First-principles data

When the (001) surface of ZrNbO4 (C2/m) (6.4 Å film) is calculated with HSE06 (remark: doubtful: a missing or small moment may come from starting with too little spin, or none), the calculated bandgap is 0.00 eV. We ran WC on a (10-10)-oriented surface of Ba2SrAu6 (P6/mmm, #191) (14.3 Å slab) and found that its electronic DOS in a window of about ±0.2 eV centered on the Fermi energy is 0.265 states/eV per atom.